Computed values

We ran r2SCAN molecular dynamics on a recoiling As atom in InGaAs2 (CuAu-ordered zinc blende structure, bonded to 2 Ga and 2 In, 144-atom cell at 0 K, kicked about 3° off [111], 70° from pointing at a bonded neighbour, on a line that passes 2.2 Å from the As atom 3.3 Å ahead) (remark: not checked against measurements) and found that its threshold displacement energy (for any lasting damage) is 9.52 eV and its threshold displacement energy (for a Frenkel pair, not necessarily of the struck atom) is 9.52 eV.

When a recoiling Al atom in AlSb [F-43m] (bonded to 4 Sb, 144-atom cell at 0 K, kicked along [0.27 -0.77 1], 48° from pointing at a bonded neighbour, on a line that passes 1.1 Å from the Al atom 4.2 Å ahead) is calculated with r2SCAN molecular dynamics (remark: not checked against measurements), the threshold displacement energy (for any lasting damage) is 9.52 eV and the threshold displacement energy (for a Frenkel pair, not necessarily of the struck atom) is 9.52 eV.